DFT results

Task: estimate the HSE result for neutral interstitial selenium in ZnIn3AsSe4 (P1, #1) (36-atom simulation cell).
Answer: largest shift of a host atom 1.586 Å

Q: What does r²SCAN give for neutral interstitial titanium in cubic Rb2TiF6 (36-atom simulation cell)?
A: The largest shift of a host atom is 0.247 Å.

Task: estimate the r²SCAN result for neutral copper at an interstitial site in ordered AlP0.4Sb0.6 (I-4m2, #119) (50-atom simulation cell).
Answer: largest shift of a host atom 0.121 Å

Q: What does r²SCAN give for neutral carbon at an interstitial site in Co3Ni5 (P2/m, #10) (32-atom simulation cell)?
A: The largest shift of a host atom is 0.138 Å.